DFT-r2SCAN gives cleavage on the (110) plane of NiSi2 in Fm-3m (fluorite-type structure, cut between atomic planes 1.90 Å apart, with Ni and Si outermost on both sides) a surface broken bond density D_b of 39.0 per nm² and a longitudinal modulus along the plane normal of 275 GPa. harmonic transition-state theory on optB88-vdW//rev-vdW-DF2 gives the reaction Si2Cl6* → 2 SiCl3* on Si-terminated NbSi2(10-12) precovered with 3.9 CH3O per nm² (surface cell area 1.53 nm²) (remark: the same calculation in rev-vdW-DF2 missed its lab check on clean surfaces' barriers; the surface itself rearranges; the layer rearranges into a higher form than its reference, and a lower one may exist; only an estimate, as no saddle converged; may be too fast, as any rise to the separated fragments isn't counted) a log10 of the reactive sticking coefficient at 300 °C, neglecting site blocking by the layer of -3.3. r2SCAN+rVV10 predicts that zb-GaN:Sc with Sc on 41.7% of cation sites (zero stress, one Ga28Sc20N48 special quasirandom structure (SQS)) (remark: not checked against measurements) has a ΔE relative to wurtzite of 30.1 meV per formula unit. DFT (LDA) gives polar orthorhombic (Pca21) ZrO2 with Be on 3.12% of the cation sites and compensating vacancies on 1.56% of the O sites ((111) film, +2% biaxial strain, Zr31BeO63 SQS cell, single domain, axis 1 = long axis, axis 3 ∥ P (fluorite reference)) (remark: not checked against measurements) an elastic constant C44 of 71 GPa, an elastic constant C55 of 51 GPa and an elastic constant C66 of 89 GPa. DD-RSH-CAM predicts that Ru_{Zn} in sphalerite zinc monoselenide has a zero-phonon line energy E_ZPL for capture of a hole by the defect with charge -1 of 2.13 eV, a lattice relaxation energy for hole capture by the -1 charge state of 0.22 eV, a ⟨ħω⟩ (h⁺ capture, initial q = -1) of 24 meV, a lower bound on the electron–phonon coupling strength (Huang–Rhys S) for hole capture at defect charge -1 of 9.3, a crossing-point barrier for nonradiative multiphonon hole capture by the center in charge state -1 of 4.13 eV and a luminescence peak if a centre of charge -1 captures a hole radiatively of 1.91 eV. PBEsol + Boltzmann transport with a constant mean free path gives orthorhombic Hf3P2 in Pnma (relaxed using the r2SCAN functional, b the shortest axis and a the longest) (remark: the same calculation in r2SCAN missed its lab check) an ordinary R_H (B ∥ a, B → 0, 295 K) of -6.33 ×10⁻¹⁰ m³/C, an ordinary Hall coefficient R_0 at 295 K in a weak field parallel to b (negative for electron-like carriers) of -18.2 ×10⁻¹⁰ m³/C, an ordinary weak-field Hall coefficient at 295 K with the field along the c axis (negative for electron-like carriers) of -1.58 ×10⁻¹⁰ m³/C and an ordinary R_H at 295 K (low-field limit, directional average, negative if electron-like) of -8.72 ×10⁻¹⁰ m³/C. optB88-vdW//rev-vdW-DF2 predicts that the loss of one H atom from adsorbed SiHF to the W(110) surface, leaving SiF* and H* (remark: the same calculation in rev-vdW-DF2 missed its lab check) has an activation energy from the adsorbed reactant of 0.04 eV. r2SCAN-D4//ωB97X-D3(BJ) predicts that gaseous ZnMe(CH2SiMe3) (name: methyl(trimethylsilylmethyl)zinc) (remark: not checked against measurements; more diffuse functions might bind the anion more; the ion is at best metastable) has an adiabatic EA of -0.24 eV and an anion vertical electron detachment energy (VEDE) of 0.29 eV. r2SCAN-D4//ωB97X-D3(BJ) predicts that the ionizing collision of an electron with a free SiF(NH2)2 molecule producing Si(NH2)2 + F⁺ + 2e (remark: not checked against measurements) has a thermodynamic threshold energy at 0 K of 22.31 eV. ωB97X-D3(BJ) gives gaseous StBu⁻ (singlet, anion of: tert-butanethiyl radical) an E_ZPE of 3.309 eV. DFT-PBEsol predicts that the band of the Si-Si stretch of SiH2 bonded to Si (one mode per cell) at the reacting site after the step Si2H6(g) → Si2H5* + H* (at the two atoms of one dimer (bare Si and bare Si)) on clean Si0.75Ge0.25(001)-2×1 (cell area 2.4 nm²) (remark: the product may have lower forms) has a ν̃_harm of 399 1/cm. rev-vdW-DF2//r2SCAN+rVV10 predicts that the reaction O-[C4H12NSi]* + MoOCl4 → O-MoCl4(O[C4H12NSi])* at a full inhibitor layer of bis(dimethylamino)dimethylsilane (bound by SiMe2(NMe2)2 + H* → SiC4H12N* + C2H7N; 2.1 per nm²), less one molecule per cell, on amorphous SiO2 with 4.1 OH/nm² (1.45 nm² supercell) (remark: not checked against measurements; one patch of a glass that a learned potential made; the reference layer relaxed to a lower form; the slab has a lower form) has a ΔE_TS (vs. separated reactants) of 1.59 eV and a reaction energy with the products still adsorbed, referenced to the separated reactants of 0.18 eV.